Computed values

MACE-MPA-0+D3(BJ) (machine-learned potential) gives the point defect H_{i}× in willemite-II silicon nitride (28-atom supercell, N-rich conditions) a ΔEf of 0.22 eV.
MACE-MPA-0 (machine-learned potential) predicts that the point defect As_{P}× (site 2 of 3) in ordered AlP0.375As0.625 in Cm (supercell size: 32 atoms, reference: pure elements) has a ΔEf of 0.24 eV.
MACE-MPA-0+D3(BJ) (machine-learned potential) predicts that a neutral N interstitial in pilsenite (Bi4Te3) in R-3m (28-atom cell, Te-rich) has a ΔEf of 2.15 eV.
PBEsol predicts that the point defect V_{H}× in ordered Sr0.5Ba0.5H2 in P4/mmm (supercell size: 24 atoms, reference: pure elements) (remark: doubtful: it includes the strain energy of another functional's geometry) has a ΔEf of 0.68 eV.
PBEsol predicts that a neutral Hf vacancy in HfZrO4 in I41/a (24-atom cell, from the pure elements) has a ΔEf of 17.10 eV.
MACE-MPA-0 (machine-learned potential) gives the point defect Y_{In}× in Y3InN4 in Pmmm (supercell size: 32 atoms, reference: pure elements) a ΔEf of -4.14 eV.
r²SCAN predicts that the point defect V_{O}× (site 2 of 2) in ordered Cs0.5Rb0.5Os2O6 in I-4m2 (supercell size: 36 atoms, reference: pure elements) (remark: doubtful: it includes the strain energy of another functional's geometry) has a ΔEf of 2.96 eV.
r²SCAN predicts that the point defect V_{O}× (5-fold site) in NaMgBO3 in C2/c (supercell size: 36 atoms, reference: pure elements) has a ΔEf of 6.80 eV.
PBEsol gives the point defect Se_{S}× in TaMoSSe3 in P3m1 (supercell size: 24 atoms, reference: pure elements) (remark: doubtful: it includes the strain energy of another functional's geometry) a ΔEf of 0.44 eV.
MACE-MPA-0 (machine-learned potential) predicts that the point defect H_{i}× in GaAl2N3 in Immm (supercell size: 30 atoms, reference: pure elements) has a ΔEf of 1.53 eV.
SCAN gives a neutral N vacancy in AlBN2 in P-4m2 (32-atom cell, from the pure elements) (remark: doubtful: it includes the strain energy of another functional's geometry) a ΔEf of 4.63 eV.
r²SCAN gives the point defect V_{Cs}× in CsGaS2-mC16 (supercell size: 32 atoms, reference: pure elements) a ΔEf of 4.35 eV.
MACE-MPA-0+D3(BJ) (machine-learned potential) predicts that the point defect V_{Se}× (site 3 of 3) in ordered MoS0.5Se1.5 in P3m1 (supercell size: 24 atoms, reference: pure elements) has a ΔEf of 2.79 eV.
PET-OMAD-S (machine-learned potential) gives a neutral Cd-on-Te antisite (next to 4 Hg) in CdHg2Te3 in P3m1 (24-atom cell, from the pure elements) a ΔEf of 1.53 eV.
r²SCAN predicts that the point defect V_{Hf}× in Hf4Co7Ge6 in Im-3m (supercell size: 34 atoms, reference: pure elements) has a ΔEf of 3.18 eV.
PBE gives the point defect Zr_{Ti}× in Pb3ZrTi2O9 in Cmm2 (supercell size: 30 atoms, reference: pure elements) (remark: doubtful) a ΔEf of -0.56 eV.